- C54 titanium disilicide, uniaxial [010] strain of +1.5%: PBEsol longest Si bond length in the first coordination shell 2.792 Å, mean ε<sub>trans</sub> -0.096 %